Simulation summary

With r2SCAN, we obtain for orthorhombic Li4MgTe3 (space group Ibca) a crystal density of 3.46 g/cm3, an energy relative to the most stable decomposition products of 22 meV per atom and a cohesive energy (E_coh) of 2.99 eV/atom.
With r2SCAN, we obtain for monoclinic CaCoAlO4 (space group P21/m) a crystal density of 4.21 g/cm3.
Calculations on tetragonal Ni5Al4As (space group P4/mmm) with r2SCAN yield a crystal density of 6.57 g/cm3, an energy relative to the most stable decomposition products of 98 meV per atom, a cohesive energy (E_coh) of 4.55 eV/atom and a N(EF) of 0.38 per eV per atom.
Calculations on rhombohedral Pt2Bi3Sb (space group R-3) with r2SCAN+rVV10 yield a crystal density of 12.74 g/cm3, an energy relative to the most stable decomposition products of 19 meV per atom, a cohesive energy (E_coh) of 4.10 eV/atom and a N(EF) of 0.23 per eV per atom.
With r2SCAN, we obtain for tetragonal CoGaGe (space group P4/nmm) a crystal density of 7.85 g/cm3, an energy relative to the most stable decomposition products of 0 meV per atom, a cohesive energy (E_coh) of 3.95 eV/atom and a N(EF) of 0.30 per eV per atom.
Calculations on tetragonal LiB2PS2 (space group I-4m2) with r2SCAN+rVV10 yield a crystal density of 2.50 g/cm3, an energy relative to the most stable decomposition products of 108 meV per atom and a cohesive energy (E_coh) of 4.66 eV/atom.
With r2SCAN, we obtain for monoclinic Fe3Pd2CuSb3 (space group Cm) a crystal density of 7.99 g/cm3, an energy relative to the most stable decomposition products of 236 meV per atom, a cohesive energy (E_coh) of 3.72 eV/atom and a N(EF) of 0.36 per eV per atom.
Calculations on the GaIn[Co(CN)6]2 crystal subjected to a strain of +1% with PBE-D3 yield a ρ_calc of 1.89 g/cm3 and a maximum diameter of a sphere that can be included of 3.77 angstrom.
With r2SCAN, we obtain for ReMn2Os5 (space group Amm2) a crystal density of 18.96 g/cm3, a cohesive energy (E_coh) of 6.80 eV/atom and a N(EF) of 0.86 per eV per atom.
Calculations on monoclinic CrV2O7 (space group C2) with r2SCAN+U yield a crystal density of 3.47 g/cm3.
Calculations on orthorhombic HfNb2B4 (space group Immm) with r2SCAN yield a crystal density of 8.99 g/cm3, an energy relative to the most stable decomposition products of 12 meV per atom, a cohesive energy (E_coh) of 7.22 eV/atom and a N(EF) of 0.14 per eV per atom.
Calculations on Cs7BiTe (space group Amm2) with rev-vdW-DF2 yield a crystal density of 3.69 g/cm3 and a N(EF) of 0.403 per eV per atom.
Calculations on orthorhombic MoRuP (space group Pnma) with r2SCAN yield a crystal density of 9.36 g/cm3, an energy relative to the most stable decomposition products of -40 meV per atom, a cohesive energy (E_coh) of 5.67 eV/atom and a N(EF) of 0.41 per eV per atom.
With PBE, we obtain for BaAlGe (space group P-6m2) a crystal density of 4.57 g/cm3, an energy relative to the most stable decomposition products of -11 meV per atom, a cohesive energy (E_coh) of 3.50 eV/atom and a N(EF) of 0.53 per eV per atom.
With r2SCAN, we obtain for tetragonal AcPdSi (space group I41md) a crystal density of 8.32 g/cm3, an energy relative to the most stable decomposition products of -34 meV per atom, a cohesive energy (E_coh) of 5.03 eV/atom and a N(EF) of 0.57 per eV per atom.
Calculations on Cs4LiTiO4 (space group I-4) with PBE yield a crystal density of 2.33 g/cm3, an energy relative to the most stable decomposition products of 49 meV per atom, a cohesive energy (E_coh) of 4.09 eV/atom and a N(EF) of 0.16 per eV per atom.
With r2SCAN, we obtain for orthorhombic CsSrHfF7 (space group Imma) (no spin) a crystal density of 4.78 g/cm3 and a cohesive energy (E_coh) of 5.39 eV/atom.
With r2SCAN, we obtain for tetragonal K2Na2Ca3H10 (space group I4/mmm) a crystal density of 1.47 g/cm3 and a cohesive energy (E_coh) of 2.40 eV/atom.
With PBE-D4, we obtain for the AlIn[Co(CN)6]2 crystal subjected to a strain of +1.2% a ρ_calc of 1.81 g/cm3 and a maximum diameter of a sphere that can be included of 3.60 angstrom.
With r2SCAN, we obtain for Sc2Rh3Si5 (space group P4/mnc) a crystal density of 5.95 g/cm3, an energy relative to the most stable decomposition products of 35 meV per atom, a cohesive energy (E_coh) of 5.67 eV/atom and a N(EF) of 0.21 per eV per atom.
When BeSiN2 (wurtzite, P63mc) is measured, the density is 3.12 g/cm³ (pycnometric). Calculations on BeSiN2 (space group Pna21) with r2SCAN yield a crystal density of 3.19 g/cm3 and a cohesive energy (E_coh) of 5.88 eV/atom.
When Sn (Fd-3m) is measured, the density is 5.76 g/cm³ (α, 293 K) and the cohesive energy is 3.12 eV per atom (α). Calculations on α-tin (space group Fd-3m) with PBE yield a crystal density of 5.35 g/cm3, an energy relative to the most stable decomposition products of 0 meV per atom, a cohesive energy (E_coh) of 3.17 eV/atom and a N(EF) of 0.08 per eV per atom.
Calculations on tetragonal Ta2Co (space group I4/mcm) with r2SCAN yield a crystal density of 15.23 g/cm3, an energy relative to the most stable decomposition products of -42 meV per atom, a cohesive energy (E_coh) of 7.06 eV/atom and a N(EF) of 0.80 per eV per atom.
With r2SCAN, we obtain for tetragonal USn2Sb (space group P4/mmm) a crystal density of 9.68 g/cm3, an energy relative to the most stable decomposition products of 94 meV per atom, a cohesive energy (E_coh) of 3.90 eV/atom and a N(EF) of 0.67 per eV per atom.
Calculations on hexagonal YIrSn (space group P-62m) with r2SCAN yield a crystal density of 10.49 g/cm3, an energy relative to the most stable decomposition products of -75 meV per atom, a cohesive energy (E_coh) of 5.74 eV/atom and a N(EF) of 0.79 per eV per atom.
With r2SCAN+rVV10, we obtain for orthorhombic CsTlF2 (space group Pmmn) a crystal density of 6.74 g/cm3 and a cohesive energy (E_coh) of 3.59 eV/atom.
With r2SCAN, we obtain for cubic PtGaAl (space group F-43m) a crystal density of 9.37 g/cm3, an energy relative to the most stable decomposition products of 7 meV per atom, a cohesive energy (E_coh) of 4.84 eV/atom and a N(EF) of 0.36 per eV per atom.
With r2SCAN, we obtain for cubic lutetium oxyfluoride (space group F-43m) a crystal density of 9.46 g/cm3, an energy relative to the most stable decomposition products of 74 meV per atom and a cohesive energy (E_coh) of 6.76 eV/atom.
With r2SCAN, we obtain for rhombohedral Gd2CCl (space group R-3m) a crystal density of 7.41 g/cm3, a cohesive energy (E_coh) of 5.52 eV/atom and a N(EF) of 0.24 per eV per atom.
With r2SCAN, we obtain for tetragonal NaLaBe4N4 (space group P4/mcc) a crystal density of 3.75 g/cm3 and a cohesive energy (E_coh) of 5.08 eV/atom.
Measurements on Pd4S (P-421c) find a density of 10.27 g/cm³ (single crystal, 298 K). Calculations on orthorhombic tetrapalladium sulfide (space group Cmcm) with r2SCAN yield a crystal density of 9.07 g/cm3, an energy relative to the most stable decomposition products of 100 meV per atom, a cohesive energy (E_coh) of 3.99 eV/atom and a N(EF) of 0.91 per eV per atom.
Calculations on tetragonal MgCu4Al8 (space group I4/mmm) with r2SCAN yield a crystal density of 4.28 g/cm3, an energy relative to the most stable decomposition products of 51 meV per atom, a cohesive energy (E_coh) of 3.69 eV/atom and a N(EF) of 0.23 per eV per atom.